DFT results

According to GGA-PBEsol, UNi4Zn [#216] ((001) in-plane biaxial strain of +2.4%, no out-of-plane cell relaxation) has a R(589 nm) of 59.41 %, a refractive index at a wavelength of 589 nm of 3.567, an extinction coefficient at 589 nm of 3.780, a refractive index at a wavelength of 193 nm of 1.186 and an extinction coefficient at 193 nm of 2.468.
At the GGA-PBEsol level, TiMn4Al [#216] ((111) in-plane biaxial strain of -4.5%, no out-of-plane cell relaxation) shows a R(589 nm) of 64.89 %, a refractive index at a wavelength of 589 nm of 3.308, an extinction coefficient at 589 nm of 4.373, a refractive index at a wavelength of 193 nm of 1.142 and an extinction coefficient at 193 nm of 2.536.
According to rev-vdW-DF2, ordered Mg0.5Zn0.5CuO2 [#25] has a R(589 nm) of 23.06 %, a refractive index at a wavelength of 589 nm of 1.985, an extinction coefficient at 589 nm of 1.187, a refractive index at a wavelength of 193 nm of 1.558 and an extinction coefficient at 193 nm of 1.198.
According to r²SCAN, Zr2S3 [C2/m] has a R(589 nm) of 32.26 %, a refractive index at a wavelength of 589 nm of 1.406, an extinction coefficient at 589 nm of 1.585, a refractive index at a wavelength of 193 nm of 2.281 and an extinction coefficient at 193 nm of 1.705.
According to OFR2, Ru2CoNiAl4 [#123] has a R(589 nm) of 46.01 %, a refractive index at a wavelength of 589 nm of 2.292, an extinction coefficient at 589 nm of 2.479, a refractive index at a wavelength of 193 nm of 2.422 and an extinction coefficient at 193 nm of 1.755.
According to r²SCAN, Hf4RhCu [#65] has a R(589 nm) of 55.91 %, an extinction coefficient at 589 nm of 3.391 and a refractive index at a wavelength of 193 nm of 1.497.
At the GGA-PBEsol level, Ta2AgO6 [#2] (remark: doubtful: a missing or small moment may come from starting with too little spin, or none) shows a R(589 nm) of 17.48 %, a refractive index at a wavelength of 589 nm of 2.357 and an extinction coefficient at 589 nm of 0.395.
According to LAK, Zr2Al3 [Fdd2] (-3% biaxial strain in the (001) plane) has a R(589 nm) of 50.28 %, a refractive index at a wavelength of 589 nm of 3.375, an extinction coefficient at 589 nm of 2.831, a refractive index at a wavelength of 193 nm of 1.805 and an extinction coefficient at 193 nm of 2.600.
According to GGA-PBEsol, PdPt3Ge8 [#221] (remark: doubtful) has a R(589 nm) of 60.34 %, a refractive index at a wavelength of 589 nm of 2.504 and an extinction coefficient at 589 nm of 3.603.
According to GW (G0W0 from PBE), Ca3Ga2O6 [#139] has a R(589 nm) of 9.405 %, a refractive index at a wavelength of 589 nm of 1.885, an extinction coefficient at 589 nm of 0.000, a refractive index at a wavelength of 193 nm of 2.180 and an extinction coefficient at 193 nm of 0.236.
At the GGA-PBEsol level, In3CuO [#127] (in the Sc3CuO lattice) shows a R(589 nm) of 65.27 %, a refractive index at a wavelength of 589 nm of 2.522, an extinction coefficient at 589 nm of 4.079, a refractive index at a wavelength of 193 nm of 0.909 and an extinction coefficient at 193 nm of 1.775.
According to r²SCAN, γ′-tetracobalt nitride (at a pressure of 12 GPa) has a R(589 nm) of 55.64 %, a refractive index at a wavelength of 589 nm of 2.495, an extinction coefficient at 589 nm of 3.207, a refractive index at a wavelength of 193 nm of 1.464 and an extinction coefficient at 193 nm of 1.897.
According to GGA-PBEsol, Cu3Sn2Sb [#123] has a R(589 nm) of 79.05 %, an extinction coefficient at 589 nm of 5.238, a refractive index at a wavelength of 193 nm of 0.626 and an extinction coefficient at 193 nm of 2.255.
At the HSE level, MgGa2SnN4 [#25] (remark: doubtful: the k-mesh, or the interpolation on it, may be too coarse) shows a R(589 nm) of 16.86 %, a refractive index at a wavelength of 589 nm of 2.388 and an extinction coefficient at 589 nm of 0.102.
At the r²SCAN level, Zr5Cu3 [#123] (+1.5% (001) biaxial strain) shows a R(589 nm) of 55.69 %, a refractive index at a wavelength of 589 nm of 3.068, an extinction coefficient at 589 nm of 3.339, a refractive index at a wavelength of 193 nm of 1.181 and an extinction coefficient at 193 nm of 1.978.
According to GGA-PBEsol, AuAgPd6In4 [#156] (remark: doubtful: two programs disagree under PBEsol) has a R(589 nm) of 59.83 %, a refractive index at a wavelength of 589 nm of 1.699 and a refractive index at a wavelength of 193 nm of 1.511.
At the TM level, SrCoHgGa2 [#123] shows a R(589 nm) of 56.20 %, an extinction coefficient at 589 nm of 3.376, a refractive index at a wavelength of 193 nm of 0.932 and an extinction coefficient at 193 nm of 1.895.
According to GGA-PBEsol, Bi5SnS5 [#12] has a R(589 nm) of 60.38 %, a refractive index at a wavelength of 589 nm of 3.660, an extinction coefficient at 589 nm of 3.903, a refractive index at a wavelength of 193 nm of 1.116 and an extinction coefficient at 193 nm of 1.380.
At the TM level, ZrNbCN [#51] (-0.5% (001) biaxial strain) shows a R(589 nm) of 39.05 %, a refractive index at a wavelength of 589 nm of 2.401, an extinction coefficient at 589 nm of 2.047, a refractive index at a wavelength of 193 nm of 2.255 and an extinction coefficient at 193 nm of 2.317.
At the GGA-PBEsol level, KNiO6I [#149] (under uniaxial strain of +2.4% in the [0001] direction) (remark: doubtful: two programs disagree under PBEsol) shows a R(589 nm) of 23.31 %, an extinction coefficient at 589 nm of 0.863 and a refractive index at a wavelength of 193 nm of 1.266.
At the r²SCAN+D4 level, AgAlS2 [Amm2] (on the lattice of AgAlSe2) (remark: doubtful: a control may not isolate what it is meant to, or may not be quite as described) shows a R(589 nm) of 18.80 %, a refractive index at a wavelength of 589 nm of 2.476, an extinction coefficient at 589 nm of 0.338, a refractive index at a wavelength of 193 nm of 2.232 and an extinction coefficient at 193 nm of 1.335. In the lab, unstrained AgAlS2 (chalcopyrite, I-42d) shows a refractive index of 2.3.
At the GGA-PBEsol level, YLuN2 [#164] (at a pressure of 8 GPa) shows a R(589 nm) of 29.12 %, a refractive index at a wavelength of 589 nm of 2.841, a refractive index at a wavelength of 193 nm of 2.423 and an extinction coefficient at 193 nm of 1.119.
According to r²SCAN, uranium diantimonide [#129] (+1.5% strain along [100], no Poisson relaxation) (remark: doubtful: the cells may be in different spin or electronic states, so their differences needn't come from the stated change) has a R(589 nm) of 51.99 %, a refractive index at a wavelength of 589 nm of 3.223, an extinction coefficient at 589 nm of 3.003, a refractive index at a wavelength of 193 nm of 1.563 and an extinction coefficient at 193 nm of 2.692.
According to r²SCAN, SrW2O6 [#12] has a R(589 nm) of 17.80 %, a refractive index at a wavelength of 589 nm of 2.417, an extinction coefficient at 589 nm of 0.294, a refractive index at a wavelength of 193 nm of 1.716 and an extinction coefficient at 193 nm of 1.058.